Simulation summary

van der Waals heterostructure of monolayer WS$_{2}$ on polar monolayer Al$_{2}$Se$_{3}$ (α-In$_{2}$Se$_{3}$ structure), 2×2 on √3×√3 cells, rotated by 30°, the polar layer strained to fit, as the polar layer's dipole switches from away from WS2 to toward it by rev-vdW-DF2 (remark: not checked against measurements) -> change in energy 0.35 meV/Å², change in the electrostatic potential step (vacuum above minus below) 3.553 V, change in the mean electrostatic potential at WS2's atoms relative to the polar layer's 1.755 V
non-polar Pbcn phase of HfO$_{2}$ with 6.25% of the cations replaced by La and 6.25% by Ta, stress-free, one quasi-random Hf28La2Ta2O64 cell by HSE06 on r²SCAN+rVV10 geometries (remark: not checked against measurements) -> theoretical band gap (counting any defect levels) 5.79 eV
Ga1 N1 (P6$_{3}$mc), wurtzite structure, under a constant hydrostatic pressure of 4 GPa, in tension along [0001], other stresses relaxed, stress and strain counted from the hydrostatic state by r2SCAN -> true tensile stress (at 15% tensile strain) 39.5 GPa, true tensile stress (at 16.2% tensile strain) 38.5 GPa, true tensile stress (at 17.5% tensile strain) 37.0 GPa
amorphous In$_{2}$O$_{3}$, O atom (bonded to 3 In at 2.09 to 2.23 Å), defect-free, quenched sample 1 by r²SCAN with semicore states (remark: such values missed their lab check; a learned potential made the glass) -> quadrupole coupling C_Q of ¹⁷O 2.25 MHz
bare ($\bar{1}$11) surface of monoclinic ZrO$_{2}$, F atom (in F5W; bonded to W; 2.6 Å above the adsorbate-free surface's top heavy atom; one of 2 alike) of reacted WF6 (split into F5W (on O and Zr) and F (on Zr)), coverage 0.75 per nm² by PBEsol ΔSCF on r²SCAN+rVV10 geometries (remark: its lab check passed, but had no case like this; other products may be lower) -> core-level F 1s binding energy (from the vacuum level of the adsorbate-free surface, calibrated to one measured line) 689.75 eV
c-BN, N$_{i}$ center, charge 0, spin 1/2, about D2 symmetry, nucleus: B with 4 N at 1.53 to 1.57 Å, 3.58 Å from the atom with the most spin, mean of 4 alike by HSE06 -> quadrupole coupling eQVzz/h of ¹¹B 0.20 MHz, field-gradient asymmetry η 0.63, net spin on the atom (in its Voronoi cell) 0.007 electrons, net s spin on the atom (in its PAW sphere) 0.001 electrons, net p spin on the atom (in its PAW sphere) 0.005 electrons
migration of the H atom from a deeper site toward the Al-terminated (110) surface of Al$_{3}$Ta, 1.4 H atoms/nm², from its most stable site up to 2.15 Å deep to that on the surface by rev-vdW-DF2 (remark: not checked against measurements) -> overall barrier (without zero-point energy) 0.25 eV, zero-point correction to the barrier 0 eV, rate prefactor (300 °C) 8.6e+12 s⁻¹
Si-doped 180° (010) domain wall (Si on the Zr site) in the polar orthorhombic Pca2_1 phase of ZrO$_{2}$, with the tetragonal pattern kept and the polar layers in register, charge 0, defect at (0, 0, 0) of the non-polar parent's cell, one defect per 54 Å² of wall by r²SCAN+rVV10 -> shortest bond of Si (at its best place at the wall) 1.67 Å, Bader charge of Si (at its best place at the wall) 3.30 e, shortest bond of Si (in its preferred domain) 1.67 Å, Bader charge of Si (in its preferred domain) 3.30 e